Calculations on a 2D sheet of Sb2SeTe2 (bilayer, 180° twist, Se on top of Te) with DFT-HSE06 (remark: doubtful) yield an electron affinity χ of 3.96 eV. With DFT-PBEsol, we obtain for a 2D sheet of ScGe2SbS5 (remark: doubtful) an electron affinity χ of 5.56 eV.